Simulation summary

Calculations on the dissociation of adsorbed CH₃CH(CH₃)OH into adsorbed CH₃CH(CH₂)OH and H on CO-precovered Mo(110) (10.7 CO per nm²) (lateral cell area: 1.12 nm²) with harmonic transition-state theory on RPBE//rev-vdW-DF2 (remark: may be too fast, as any rise to the separated fragments isn't counted) yield a log10 of the reaction probability per collision from the gas (300 °C, if the layer doesn't block it) of -32.4. With harmonic transition-state theory on RPBE//rev-vdW-DF2, we obtain for the dissociation of adsorbed RuOF₄ into adsorbed RuF₄ and O on Si-precovered Ru(0001) (11.8 Si atoms per nm²) (lateral cell area: 1.02 nm²) (remark: the layer has a lower arrangement that the search missed; the surface itself rearranges; no saddle was found on the path; may be too fast, as any rise to the separated fragments isn't counted; further bonds break past the saddle) a log10 of the reaction probability per collision from the gas (300 °C) of 0.0. Calculations on NbF₅* dissociation into NbF₄* and F* on Si-terminated NbSi₂(10-12) with 7.8 preadsorbed Cl atoms per nm² (lateral cell area: 1.53 nm²) with harmonic transition-state theory on optB88-vdW//rev-vdW-DF2 (remark: the same calculation in rev-vdW-DF2 missed its lab check on clean surfaces' barriers; the layer has a lower arrangement that the search missed; the surface itself rearranges; counts from the reactant's rearranged layer; any barrier to entering the layer is left out; may be too fast, as any rise to the separated fragments isn't counted) yield a log10 of the reaction probability per collision from the gas (300 °C, if the layer doesn't block it) of -4.8. With harmonic transition-state theory on RPBE//rev-vdW-DF2, we obtain for the reaction Co(Me-amd)2* → Co(Me-amd)* + Me-amd* on Co/Si-terminated CoSi(100) precovered with 14.1 Si per nm² (1.56 nm² cell, Me-amd: N,N'-dimethylacetamidinate) (remark: the barrier may be far too high, as the path may not begin at the reactant's lowest pose; the surface itself rearranges; the saddle is mainly another motion than the bond's breaking; may be too fast, as any rise to the separated fragments isn't counted; DFT didn't follow the whole path) a log10 of the reaction probability per collision from the gas (300 °C) of -10.3. With harmonic transition-state theory on optB88-vdW//rev-vdW-DF2, we obtain for the reaction Rh(C2H4)2(acac)* → Rh(C2H4)(acac)* + C2H4* on Rh(211) precovered with 7.9 O per nm² (1.78 nm² cell, acac: acetylacetonate) (remark: the same calculation in rev-vdW-DF2 missed its lab check on clean surfaces' barriers; the surface itself rearranges; any barrier to entering the layer is left out; DFT didn't follow the whole path; may be too fast, as any rise to the separated fragments isn't counted) a log10 of the reaction probability per collision from the gas (300 °C, if the layer doesn't block it) of -0.2. With harmonic transition-state theory on r²SCAN+rVV10//rev-vdW-DF2, we obtain for the reaction Rh(CH2CHCH2)(CO)2* → Rh(CH2CHCH2)(CO)* + CO* on Si-terminated MnP-type RhSi(011) (axes b < a < c) precovered with 7.6 CH3 per nm² (1.58 nm² cell) (remark: the same calculation in rev-vdW-DF2 missed its lab check on clean surfaces' barriers; the barrier may be far too high, as the path may not begin at the reactant's lowest pose; the layer rearranges into a higher form than its reference, and a lower one may exist; the search may have missed a lower arrangement of the layer; may be too fast, as any rise to the separated fragments isn't counted) a log10 of the reaction probability per collision from the gas (300 °C, if the layer doesn't block it) of -6.9. With harmonic transition-state theory on rev-vdW-DF2, we obtain for the transfer of one hydrogen atom from CH₃OH* to the surface, leaving CH₃O*, on Ir(211) initially covered with 1.6 EtCp groups/nm² (lateral cell area: 1.82 nm²) (remark: this method missed its lab check on clean surfaces' barriers; any barrier to entering the layer is left out) a log10 of the reaction probability per collision from the gas (300 °C, if the layer doesn't block it) of -0.1. Calculations on SiCl₄* → SiCl₃* + Cl* on the Ni-terminated (100) surface of δ-Ni₂Si (b < a < c setting) with 5.7 CO/nm² preadsorbed (lateral cell area: 1.05 nm²) with harmonic transition-state theory on RPBE//rev-vdW-DF2 (remark: the layer rearranges into a higher form than its reference, and a lower one may exist; any barrier to entering the layer is left out; may be too fast, as any rise to the separated fragments isn't counted) yield a log10 of the reaction probability per collision from the gas (300 °C, if the layer doesn't block it) of -18.4.